DFT results

Compound, Functional, Remark, ΔE_r (each adsorbed species calculated separately) [eV]
SiF3CH3* → SiF2CH3* + F* on the Si-terminated Mo3Si(110) surface, RPBE//rev-vdW-DF2, not checked against measurements, 0.09